Relaxed structures from a DFT study of interstitial Li at the P core of the 30° Shockley partial in InP (F-43m)

They can include metastable forms and reference structures, such as a clean host or a free molecule. Learned potentials proposed many of the starting structures, and made any amorphous part.

The defect in the dipole's cell (In288LiP288, charge +1), relaxed in r2SCAN:
577
Lattice="22.3452 -20.4671 0.9988 21.172 20.4671 -0.9253 0 0 16.707" pbc="T T T"
P 13.014 9.814 -0.41
In 27.551 7.216 -0.256
P 27.514 9.775 -0.256
In 15.446 10.645 -0.277
In 29.908 10.641 -0.339
P 17.896 6.389 -0.23
P 25.144 6.373 -0.196
In 20.319 7.227 -0.193
P 20.284 9.781 -0.207
In 22.698 10.625 -0.202
P 15.469 13.202 -0.25
P 22.695 13.182 -0.161
In 17.893 14.047 -0.171
In 25.1 14.026 -0.197
In 25.221 3.817 -0.136
P 17.963 16.603 -0.076
P 25.118 16.583 -0.112
In 20.384 17.469 -0.054
In 15.875 0.439 0.028
In 22.944 0.412 0.021
P 13.531 -0.481 0.124
In 27.997 -2.978 0.233
In 13.554 -3.041 0.295
P 30.529 -7.224 0.39
P 32.975 -3.738 0.367
In 11.173 -6.561 0.492
In 32.949 -6.315 0.482
P 11.22 -4.034 0.506
P 8.736 -7.28 0.623
In 6.332 -3.029 0.735
In 35.415 -2.924 0.849
P 6.374 -0.456 0.858
In 4.036 0.463 0.992
P 42.961 -0.44 1.102
In 40.565 0.425 1.169
P 4.397 2.997 1.244
P 35.619 -0.393 1.281
Li 9.549 1.934 1.342
In 6.826 3.851 1.308
P 6.922 6.395 1.424
In 35.926 3.886 1.52
P 9.964 -0.613 1.625
P 35.969 6.438 1.56
In 9.353 7.222 1.623
P 11.879 2.932 1.692
P 33.522 3.128 1.69
In 31.147 7.285 1.703
P 31.131 9.833 1.732
In 11.798 10.683 1.664
In 14.333 3.834 1.832
P 14.242 6.385 1.76
P 28.763 6.386 1.827
In 16.676 7.23 1.85
P 16.653 9.786 1.823
In 26.313 10.622 1.84
P 19.185 2.974 1.949
In 28.828 3.824 1.888
P 21.526 6.376 1.902
In 23.939 7.221 1.892
P 23.904 9.778 1.883
In 19.076 10.632 1.881
P 19.089 13.19 1.92
P 26.304 13.182 1.878
In 21.503 14.041 1.937
P 31.263 -0.452 1.978
P 26.428 2.969 1.956
In 21.602 3.821 1.966
P 21.559 16.6 2.031
In 23.967 17.461 2.003
P 24.176 -0.443 2.107
In 12.287 0.385 2.142
In 19.354 0.425 2.13
In 26.577 0.415 2.069
P 16.95 -0.429 2.181
P 19.53 -17.483 2.3
In 21.934 -16.618 2.252
P 22.005 -14.061 2.337
In 24.417 -13.207 2.341
In 21.996 -6.393 2.338
P 21.93 -3.838 2.261
In 17.108 -2.984 2.298
In 24.344 -2.993 2.268
In 33.508 0.661 2.333
In 17.199 -13.193 2.399
P 24.445 -10.651 2.372
P 17.202 -10.638 2.428
In 19.61 -9.794 2.376
In 26.864 -9.805 2.416
P 19.585 -7.238 2.358
P 26.857 -7.248 2.383
In 14.755 -6.409 2.449
P 14.711 -3.848 2.409
P 29.232 -3.837 2.355
In 31.652 -2.948 2.392
In 29.278 -6.391 2.458
In 9.955 -3.112 2.497
P 31.728 -10.676 2.56
In 12.375 -9.82 2.568
P 12.357 -7.266 2.612
P 34.163 -7.213 2.598
In 7.531 -6.442 2.72
In 36.599 -6.394 2.827
P 7.55 -3.88 2.781
P 36.657 -3.837 2.92
In 7.674 0.34 2.887
In 39.103 -3.007 3.019
P 2.969 -0.444 3.105
P 39.37 -0.458 3.239
In 0.578 0.435 3.164
In 36.978 0.375 3.35
P 8.14 2.881 3.36
P 37.099 2.959 3.572
P 10.584 6.317 3.726
In 34.774 7.268 3.666
In 10.625 3.747 3.778
In 32.38 3.986 3.806
P 32.345 6.515 3.796
In 13.008 7.222 3.835
P 13.006 9.79 3.77
In 29.925 10.653 3.832
P 17.889 6.374 3.95
In 27.558 7.234 3.917
P 27.524 9.791 3.919
In 15.434 10.641 3.901
P 15.454 13.201 3.928
P 15.524 2.968 3.964
P 30.036 2.967 3.963
In 17.96 3.819 4.021
In 25.22 3.821 4.036
P 25.152 6.378 3.978
In 20.311 7.221 3.985
P 20.285 9.778 3.969
In 22.7 10.627 3.975
P 22.708 13.186 4.014
In 17.879 14.042 4.011
In 25.116 14.036 3.982
In 30.123 0.388 4.106
P 22.816 2.969 4.061
P 17.941 16.599 4.114
P 25.171 16.599 4.066
In 20.359 17.463 4.129
P 27.732 -0.451 4.196
P 20.584 -0.439 4.205
In 15.674 0.423 4.235
In 22.979 0.417 4.186
P 23.131 -17.475 4.339
In 25.544 -16.608 4.343
In 20.724 -2.991 4.345
In 18.317 -16.628 4.398
P 25.627 -14.054 4.434
In 20.794 -13.208 4.431
P 23.208 -7.244 4.435
In 18.38 -6.397 4.449
P 18.32 -3.842 4.38
P 25.565 -3.848 4.376
In 27.984 -2.993 4.417
P 13.23 -0.437 4.376
P 18.389 -14.065 4.475
In 28.046 -13.201 4.503
P 20.813 -10.649 4.463
P 28.092 -10.644 4.516
In 16.002 -9.801 4.528
In 23.225 -9.8 4.457
P 15.976 -7.248 4.52
In 25.628 -6.402 4.461
P 32.99 -3.726 4.541
In 13.482 -2.994 4.477
P 13.602 -10.654 4.623
In 30.517 -9.787 4.629
P 30.533 -7.218 4.566
In 11.114 -6.365 4.675
In 32.953 -6.307 4.658
P 11.061 -3.765 4.698
P 8.732 -7.257 4.799
In 6.413 -3.047 4.925
In 35.456 -2.967 5.02
P 6.688 -0.482 5.073
In 33.594 0.654 5.131
In 4.252 0.425 5.155
P 42.88 -0.444 5.295
In 40.489 0.429 5.373
P 4.449 2.978 5.408
P 35.841 -0.47 5.484
In 6.88 3.819 5.476
P 6.938 6.377 5.577
In 35.953 3.895 5.679
P 35.978 6.445 5.742
In 9.365 7.217 5.789
In 11.796 10.681 5.838
P 11.853 2.884 5.931
P 33.566 3.105 5.863
P 14.233 6.364 5.943
In 31.14 7.295 5.902
P 31.127 9.84 5.914
In 14.287 3.803 6.032
In 28.816 3.829 6.029
P 28.757 6.39 6
In 16.664 7.221 6.025
P 16.649 9.779 5.996
In 26.31 10.614 6.017
P 19.191 2.974 6.122
P 26.419 2.969 6.129
In 21.606 3.82 6.14
P 21.528 6.374 6.077
In 23.941 7.218 6.066
P 23.902 9.774 6.059
In 19.073 10.627 6.055
P 19.092 13.184 6.092
P 26.297 13.17 6.061
In 21.505 14.04 6.109
P 31.47 -0.38 6.181
P 21.566 16.6 6.196
In 23.973 17.469 6.167
P 16.973 -0.438 6.28
P 24.149 -0.448 6.299
In 19.369 0.424 6.266
In 26.539 0.415 6.27
In 21.92 -16.615 6.432
P 21.926 -3.841 6.448
P 19.513 -17.48 6.477
P 22 -14.058 6.514
In 24.41 -13.197 6.521
P 24.446 -10.642 6.548
P 19.582 -7.238 6.543
In 21.994 -6.395 6.521
P 14.712 -3.859 6.537
P 29.259 -3.814 6.528
In 17.106 -2.992 6.454
In 24.34 -2.997 6.45
In 17.207 -13.19 6.576
P 17.203 -10.635 6.613
In 19.611 -9.794 6.558
In 26.867 -9.795 6.597
P 26.867 -7.237 6.56
In 14.759 -6.416 6.607
In 29.29 -6.374 6.634
In 31.681 -2.904 6.568
In 12.102 0.396 6.569
P 31.73 -10.681 6.732
In 12.375 -9.828 6.704
P 12.36 -7.276 6.702
P 34.16 -7.215 6.774
In 7.526 -6.466 6.913
In 9.925 -3.109 6.925
In 36.595 -6.399 7.017
P 7.53 -3.918 7.011
P 36.645 -3.843 7.127
In 39.082 -2.992 7.208
P 2.991 -0.434 7.208
In 0.596 0.437 7.285
In 7.686 0.451 7.264
P 39.31 -0.441 7.463
In 36.917 0.455 7.606
P 8.097 2.968 7.582
P 9.933 -0.633 7.747
P 37.101 3.01 7.763
In 34.761 7.28 7.842
In 10.567 3.756 7.939
P 10.58 6.33 7.903
P 13.007 9.795 7.945
In 32.366 3.902 7.954
P 32.353 6.457 7.962
In 13.002 7.227 8.008
In 29.909 10.634 8.016
P 15.562 2.976 8.137
P 29.999 3.001 8.128
P 17.898 6.389 8.124
In 27.55 7.214 8.098
P 20.285 9.782 8.146
P 27.513 9.772 8.098
In 15.438 10.636 8.078
P 15.466 13.195 8.104
In 30.178 0.454 8.21
P 22.813 2.965 8.24
In 17.977 3.839 8.194
In 25.221 3.816 8.216
P 25.143 6.371 8.157
In 20.319 7.228 8.16
In 22.699 10.626 8.151
P 22.697 13.183 8.192
In 17.89 14.043 8.183
In 25.103 14.029 8.158
P 25.128 16.586 8.244
P 27.784 -0.434 8.342
P 17.961 16.6 8.278
In 20.382 17.468 8.301
P 20.537 -0.434 8.39
In 15.865 0.442 8.384
In 22.943 0.412 8.374
P 23.142 -17.475 8.502
In 25.561 -16.612 8.501
In 20.705 -2.987 8.522
P 13.527 -0.482 8.492
In 18.33 -16.618 8.585
P 25.634 -14.058 8.599
In 20.799 -13.205 8.612
P 20.819 -10.647 8.641
In 23.231 -9.798 8.636
P 23.216 -7.242 8.612
In 18.364 -6.392 8.629
In 25.634 -6.396 8.637
P 18.296 -3.834 8.559
P 25.578 -3.84 8.551
In 13.551 -3.04 8.649
In 27.997 -2.978 8.586
P 18.393 -14.058 8.655
In 28.059 -13.223 8.667
P 28.094 -10.66 8.688
In 15.985 -9.796 8.706
P 15.956 -7.238 8.702
P 30.529 -7.225 8.742
P 32.975 -3.739 8.72
P 13.574 -10.629 8.802
In 30.517 -9.795 8.801
In 11.177 -6.574 8.842
In 32.949 -6.316 8.835
P 11.228 -4.055 8.853
P 8.739 -7.289 8.98
In 6.342 -3.014 9.099
In 35.415 -2.924 9.202
P 6.389 -0.448 9.243
In 4.056 0.47 9.356
P 42.957 -0.441 9.46
In 40.563 0.426 9.524
P 35.619 -0.393 9.634
P 4.411 3.003 9.602
In 6.857 3.837 9.664
P 6.926 6.39 9.775
In 35.926 3.887 9.874
P 35.969 6.439 9.914
P 9.982 -0.64 9.99
P 33.521 3.128 10.044
In 9.36 7.218 9.962
In 11.796 10.682 10.014
P 11.901 2.922 10.056
P 14.249 6.388 10.112
In 31.147 7.283 10.058
P 31.131 9.83 10.087
In 14.312 3.834 10.188
In 28.827 3.823 10.241
P 28.763 6.385 10.181
In 16.677 7.234 10.202
In 23.94 7.221 10.246
P 16.656 9.789 10.176
P 23.904 9.778 10.236
In 19.077 10.634 10.233
In 26.313 10.622 10.193
P 26.305 13.18 10.231
P 31.263 -0.452 10.331
P 19.19 2.975 10.3
P 26.427 2.968 10.309
In 21.604 3.821 10.318
P 21.527 6.376 10.255
P 19.091 13.192 10.274
In 21.505 14.043 10.29
In 26.577 0.414 10.423
P 21.563 16.601 10.385
In 23.971 17.465 10.357
P 16.949 -0.428 10.533
P 24.176 -0.443 10.46
In 12.25 0.412 10.492
In 19.352 0.426 10.483
In 21.939 -16.618 10.607
P 21.929 -3.839 10.615
In 24.344 -2.994 10.622
P 19.534 -17.482 10.654
P 22.008 -14.061 10.691
In 24.421 -13.211 10.696
P 24.446 -10.653 10.725
In 19.609 -9.794 10.73
P 26.858 -7.252 10.737
P 19.584 -7.238 10.712
In 21.996 -6.393 10.692
P 29.232 -3.836 10.707
In 17.106 -2.983 10.651
In 31.652 -2.948 10.745
In 33.507 0.661 10.687
In 17.199 -13.193 10.753
P 17.201 -10.638 10.782
In 26.867 -9.81 10.77
In 14.754 -6.407 10.803
In 29.276 -6.391 10.809
P 14.71 -3.848 10.763
In 9.963 -3.108 10.834
P 31.728 -10.678 10.91
In 12.375 -9.823 10.923
P 12.358 -7.27 10.966
P 34.163 -7.214 10.951
In 7.532 -6.443 11.073
P 7.561 -3.888 11.134
In 36.598 -6.394 11.18
In 7.833 0.426 11.159
P 36.656 -3.837 11.273
In 39.102 -3.007 11.372
P 2.969 -0.441 11.458
In 0.58 0.436 11.518
P 39.368 -0.458 11.593
In 36.977 0.376 11.704
P 8.145 2.926 11.734
P 37.099 2.96 11.926
In 34.773 7.269 12.021
In 10.598 3.743 12.067
P 10.591 6.321 12.07
P 13.009 9.795 12.121
In 32.38 3.986 12.16
P 32.345 6.515 12.151
In 13.009 7.227 12.179
In 29.925 10.653 12.187
P 15.541 2.971 12.307
P 30.036 2.967 12.317
P 17.894 6.377 12.301
P 25.152 6.378 12.332
In 20.315 7.224 12.338
In 27.558 7.233 12.271
P 20.288 9.781 12.322
P 27.524 9.791 12.273
In 15.436 10.644 12.253
In 22.703 10.631 12.328
P 15.455 13.204 12.281
In 25.122 14.046 12.332
P 22.816 2.969 12.415
In 17.968 3.821 12.373
In 25.22 3.821 12.39
P 22.714 13.192 12.367
In 17.881 14.044 12.364
P 25.187 16.61 12.416
P 27.731 -0.452 12.549
In 22.979 0.418 12.539
In 30.122 0.388 12.46
P 17.941 16.6 12.467
In 20.359 17.464 12.48
P 20.584 -0.439 12.557
In 15.671 0.427 12.584
P 23.137 -17.474 12.694
In 25.555 -16.61 12.699
P 18.319 -3.841 12.732
P 25.565 -3.848 12.729
In 20.723 -2.991 12.698
P 13.227 -0.433 12.716
In 18.317 -16.628 12.75
P 18.389 -14.065 12.828
P 25.631 -14.056 12.79
In 20.795 -13.209 12.784
P 20.813 -10.649 12.817
In 23.226 -9.801 12.809
P 23.209 -7.244 12.788
In 18.379 -6.397 12.803
In 25.628 -6.403 12.813
In 13.48 -2.988 12.829
In 27.984 -2.993 12.771
In 28.054 -13.213 12.857
P 28.094 -10.652 12.871
In 16.001 -9.801 12.882
P 15.975 -7.247 12.875
P 30.532 -7.214 12.917
P 32.989 -3.725 12.894
P 13.601 -10.653 12.981
In 30.515 -9.782 12.973
In 11.115 -6.366 13.027
In 32.953 -6.306 13.009
P 11.062 -3.769 13.042
P 8.733 -7.258 13.152
In 6.429 -3.01 13.26
P 6.727 -0.443 13.342
In 35.455 -2.966 13.373
In 4.281 0.426 13.491
In 33.594 0.654 13.484
P 42.878 -0.444 13.646
In 40.488 0.429 13.726
P 35.84 -0.47 13.837
P 4.456 2.978 13.776
In 6.892 3.809 13.817
P 6.941 6.369 13.945
In 35.953 3.895 14.032
P 35.978 6.445 14.096
In 9.358 7.241 14.108
P 11.873 2.889 14.23
P 33.566 3.105 14.217
In 11.799 10.688 14.186
P 14.239 6.37 14.29
In 31.14 7.296 14.256
P 16.653 9.783 14.348
P 31.127 9.842 14.269
In 14.305 3.81 14.365
In 28.816 3.83 14.383
P 21.528 6.375 14.431
P 28.757 6.391 14.354
In 16.671 7.225 14.375
In 23.941 7.219 14.42
P 23.903 9.775 14.413
In 19.076 10.629 14.407
In 26.311 10.617 14.37
P 19.094 13.187 14.445
P 26.297 13.173 14.413
P 31.47 -0.38 14.534
P 19.193 2.974 14.477
P 26.418 2.969 14.483
In 21.607 3.821 14.495
In 21.507 14.042 14.46
P 21.569 16.601 14.548
In 23.975 17.471 14.511
P 16.974 -0.438 14.629
In 19.37 0.424 14.618
In 26.54 0.415 14.624
P 24.149 -0.447 14.653
P 19.513 -17.48 14.83
In 21.92 -16.614 14.783
P 21.926 -3.84 14.801
In 17.106 -2.992 14.808
In 24.34 -2.996 14.803
P 22 -14.057 14.867
In 17.207 -13.19 14.929
In 24.411 -13.197 14.872
P 24.447 -10.641 14.901
In 19.611 -9.793 14.911
In 26.868 -9.796 14.948
P 19.582 -7.238 14.896
P 26.867 -7.237 14.913
In 21.994 -6.395 14.873
P 14.711 -3.857 14.889
P 29.259 -3.814 14.881
In 31.681 -2.903 14.921
In 12.115 0.407 14.904
P 17.204 -10.635 14.967
In 14.759 -6.415 14.961
In 29.29 -6.374 14.987
P 31.728 -10.663 15.08
In 12.374 -9.822 15.061
P 12.357 -7.269 15.06
P 34.161 -7.21 15.127
In 7.525 -6.458 15.259
In 9.928 -3.114 15.265
In 36.596 -6.395 15.369
P 7.528 -3.905 15.352
P 36.645 -3.841 15.48
P 2.997 -0.432 15.541
In 39.083 -2.991 15.561
In 0.599 0.436 15.632
In 7.672 0.424 15.563
P 39.31 -0.44 15.816
In 36.917 0.455 15.959
P 8.143 2.959 15.973
P 9.937 -0.623 16.088
P 37.1 3.009 16.116
In 10.635 3.884 16.176
P 10.588 6.411 16.243
In 34.761 7.281 16.196
In 32.366 3.902 16.307
P 32.353 6.457 16.316
In 13.03 7.253 16.354
P 15.559 2.972 16.483
P 29.999 3.001 16.482
In 17.978 3.839 16.548
In 30.178 0.454 16.564
P 22.813 2.966 16.596
P 20.537 -0.434 16.744
P 27.784 -0.434 16.695
P 23.137 -17.476 16.856
In 18.329 -16.618 16.937
In 25.552 -16.609 16.85
P 18.297 -3.834 16.912
P 25.578 -3.839 16.904
In 20.706 -2.986 16.876
P 18.393 -14.058 17.008
P 25.632 -14.056 16.953
In 20.798 -13.205 16.964
In 28.056 -13.218 17.019
P 28.093 -10.657 17.043
P 20.819 -10.647 16.994
In 23.231 -9.797 16.989
P 23.216 -7.241 16.965
In 18.365 -6.392 16.982
In 25.634 -6.394 16.989
In 15.986 -9.797 17.06
P 15.956 -7.238 17.055
P 13.575 -10.628 17.156
In 30.516 -9.793 17.155
